At the HSE06 level, SrPt4As6 in R-3 shows a net moment of 0.0 μB/atom.

At the HSEsol level, NaTiOF3 in P21/c, no. 14 shows a net moment of 0.0 μB/atom.

According to r²SCAN+rVV10, Ba2Hf2(O2)F10 in C2/m, no. 12 has a net moment of 0.0 μB/atom.

According to r²SCAN+rVV10, Ca2(O2)Cl2 in C2/m, no. 12 has a net moment of 0.0 μB/atom.